DFT results

parallel bilayer GaSe at the midpoint of the sliding path from AbbA BccB to AbbA CaaC (8 GPa out-of-plane compression, bottom-to-top site notation, anions capitalized) was studied in rev-vdW-DF2 (remark: not checked against measurements; sensitive to the choice of valence shells), where its energy (enthalpy) relative to AbbA BccB stacking equals 85.06 meV per unit cell and its perpendicular distance between facing atomic planes of neighbouring layers equals 2.655 Å.